LC-ωPBE-D3(BJ)/SMD//B3LYP-D4 with no outer waters gives the aqueous conversion of [Zr(HPO4)(OH)(H2O)4]⁺ (pentagonal bipyramidal, singlet, ligand bound by 2 phosphoryl O, protonated at phosphoryl O) to [Zr(H2PO4)(OH)2(H2O)4]⁺ (pentagonal bipyramidal, singlet, ligand bound by 1 phosphoryl O, protonated at phosphoryl O ×2) (balanced by liquid water; ligand, in any protonation state: phosphate) (remark: not checked against measurements) a standard Gibbs free energy change at 25 °C of 17.8 kJ/mol.
PBE0-D3(BJ)/SMD//B3LYP-D4 with no outer waters gives the aqueous conversion of [Mn(C3H4N2)2(H2O)5]²⁺ (pentagonal bipyramidal, sextet, ligand bound by 2 ring N, protonated at ring N ×2) to [Mn(C3H4N2)2(H2O)3]²⁺ (trigonal bipyramidal, sextet, ligand bound by 2 ring N, protonated at ring N ×2) (balanced by liquid water; ligand, in any protonation state: pyrazole) (remark: not checked against measurements) a standard Gibbs free energy change at 25 °C of -13.8 kJ/mol.
ωB97M-V/SMD//B3LYP-D4 with no outer waters predicts that the aqueous conversion of [Ca(HSO4)(H2O)7]⁺ (square antiprismatic, singlet, ligand bound by 1 sulfuryl O, protonated at sulfuryl O) to [Ca(HSO4)(H2O)6]⁺ (dodecahedral, singlet, ligand bound by 2 sulfuryl O, protonated at sulfuryl O) (balanced by liquid water; ligand, in any protonation state: sulfate) (remark: not checked against measurements) has a standard Gibbs free energy change at 25 °C of 0.9 kJ/mol.
r2SCAN-D4/SMD//B3LYP-D4 with no outer waters gives the aqueous conversion of [Y(C6H4O2)(OH)(H2O)5] (dodecahedral, singlet, ligand bound by 2 phenolic O) to [Y(C6H4O2)(OH)(H2O)4] (pentagonal bipyramidal, singlet, ligand bound by 2 phenolic O) (balanced by liquid water; ligand, in any protonation state: catecholate) (remark: not checked against measurements) a standard Gibbs free energy change at 25 °C of -11.1 kJ/mol.
ωB97M-V/SMD//B3LYP-D4 with no outer waters predicts that the aqueous conversion of [Ce(C5H7O2)2(H2O)4]⁺ (square antiprismatic, doublet, ligand bound by 4 carbonyl O) to [Ce(C5H7O2)2(H2O)3]⁺ (capped octahedral, doublet, ligand bound by 4 carbonyl O) (balanced by liquid water; ligand, in any protonation state: acetylacetonate) (remark: not checked against measurements) has a standard Gibbs free energy change at 25 °C of 8.2 kJ/mol.
LC-ωPBE-D3(BJ)/SMD//B3LYP-D4 with no outer waters predicts that the aqueous conversion of [Sc(C2H4NO2)2(H2O)3]⁺ (capped octahedral, singlet, ligand bound by 2 amine N and 2 carboxyl O) to [Sc(C2H4NO2)2(H2O)4]⁺ (dodecahedral, singlet, ligand bound by 2 amine N and 2 carboxyl O) (balanced by liquid water; ligand, in any protonation state: glycinate) (remark: not checked against measurements) has a standard Gibbs free energy change at 25 °C of 15.1 kJ/mol.
ωB97M-V/SMD//B3LYP-D4 with 12 explicit outer waters and a learned potential's vibrations predicts that the aqueous conversion of [Hf(C2H3O2)2(H2O)4]²⁺ (dodecahedral, singlet, ligand bound by 4 carboxyl O) to [Hf(C2H3O2)(C2H4O2)(OH)(H2O)5]²⁺ (dodecahedral, singlet, ligand bound by 2 carboxyl O, protonated at carboxyl O) (balanced by liquid water; ligand, in any protonation state: acetate) (remark: not checked against measurements; unsure by about 10 kJ/mol) has a standard Gibbs free energy change at 25 °C of 16.0 kJ/mol.
r2SCAN-D4/SMD//B3LYP-D4 with no outer waters predicts that the aqueous conversion of [Ca(C2HO4)(H2O)6]⁺ (dodecahedral, singlet, ligand bound by 2 carboxyl O, protonated at carboxyl O) to [Ca(C2HO4)(H2O)7]⁺ (dodecahedral, singlet, ligand bound by 1 carboxyl O, protonated at carboxyl O) (balanced by liquid water; ligand, in any protonation state: oxalate) (remark: not checked against measurements) has a standard Gibbs free energy change at 25 °C of 8.9 kJ/mol.
r2SCAN-D4/SMD//B3LYP-D4 with no outer waters gives the aqueous conversion of [La(C5H7O2)(OH)(H2O)4]⁺ (distorted pentagonal bipyramidal, singlet, ligand bound by 2 carbonyl O) to [La(C5H7O2)(OH)(H2O)2]⁺ (trigonal bipyramidal, singlet, ligand bound by 2 carbonyl O) (balanced by liquid water; ligand, in any protonation state: acetylacetonate) (remark: not checked against measurements) a standard Gibbs free energy change at 25 °C of 3.2 kJ/mol.
r2SCAN-D4/SMD//B3LYP-D4 with no outer waters gives the aqueous conversion of [TiO(C6H5O3)(OH)3]²⁻ (distorted octahedral, singlet, ligand bound by 1 carbonyl O and 1 phenolic O) to [TiO(C6H5O3)(OH)3]²⁻ (trigonal bipyramidal, singlet, ligand bound by 1 phenolic O) (ligand, in any protonation state: maltolate) (remark: not checked against measurements) a standard Gibbs free energy change at 25 °C of 13.9 kJ/mol.
PBE0-D3(BJ)/SMD//B3LYP-D4 with no outer waters predicts that the aqueous conversion of [Bi(NH2OH)2(H2O)6]³⁺ (distorted dodecahedral, singlet, ligand bound by 2 O on N, protonated at amine N ×2) to [Bi(NH2OH)2(H2O)4]³⁺ (octahedral, singlet, ligand bound by 2 O on N, protonated at amine N ×2) (balanced by liquid water; ligand, in any protonation state: hydroxylamine) (remark: not checked against measurements) has a standard Gibbs free energy change at 25 °C of -5.9 kJ/mol.
LC-ωPBE-D3(BJ)/SMD//B3LYP-D4 with no outer waters predicts that the aqueous conversion of [Zn(C6H12NO4)(H2O)2]⁺ (distorted octahedral, singlet, ligand bound by 2 alcohol OH, 1 amine N and 1 carboxyl O, protonated at coordinated alcohol O ×2) to [Zn(C6H12NO4)(H2O)3]⁺ (octahedral, singlet, ligand bound by 1 alcohol OH, 1 amine N and 1 carboxyl O, protonated at alcohol O and coordinated alcohol O) (balanced by liquid water; ligand, in any protonation state: bicinate) (remark: not checked against measurements) has a standard Gibbs free energy change at 25 °C of 28.7 kJ/mol.
PBE0-D3(BJ)/SMD//B3LYP-D4 with no outer waters predicts that the aqueous conversion of [Ce(H2NSO3)(H2O)8]²⁺ (tricapped trigonal prismatic, doublet, ligand bound by 1 sulfuryl O) to [Ce(H2NSO3)(H2O)7]²⁺ (dodecahedral, doublet, ligand bound by 1 sulfuryl O) (balanced by liquid water; ligand, in any protonation state: sulfamate) (remark: not checked against measurements) has a standard Gibbs free energy change at 25 °C of -3.8 kJ/mol.
ωB97M-V/SMD//B3LYP-D4 with no outer waters gives the aqueous conversion of [Cu(C2H4NO2)(H2O)] (distorted T-shaped, singlet, ligand bound by 1 O on N and 1 carbonyl O, protonated at amide N) to [Cu(C2H4NO2)(H2O)] (linear, singlet, ligand bound by 1 amide N, protonated at O on N) (ligand, in any protonation state: acetohydroxamate) (remark: not checked against measurements) a standard Gibbs free energy change at 25 °C of -3.4 kJ/mol.
r2SCAN-D4/SMD//B3LYP-D4 with no outer waters gives the aqueous conversion of [As(C4H2O6)(OH)3]²⁻ (octahedral, singlet, ligand bound by 2 alcohol O and 1 carboxyl O) to [AsO(C4H3O6)(OH)2]²⁻ (trigonal bipyramidal, singlet, ligand bound by 1 alcohol O and 1 carboxyl O, protonated at alcohol O) (balanced by liquid water; ligand, in any protonation state: L-tartrate) (remark: not checked against measurements) a standard Gibbs free energy change at 25 °C of 14.4 kJ/mol.
r2SCAN-D4/SMD//B3LYP-D4 with no outer waters predicts that the aqueous conversion of [Sn(C2H9N2)(OH)(H2O)3]²⁺ (roughly square pyramidal, singlet, ligand bound by 1 amine N, protonated at amine N) to [Sn(C2H8N2)(H2O)2]²⁺ (seesaw, singlet, ligand bound by 2 amine N) (balanced by liquid water; ligand, in any protonation state: ethylenediamine) (remark: not checked against measurements) has a standard Gibbs free energy change at 25 °C of -12.8 kJ/mol.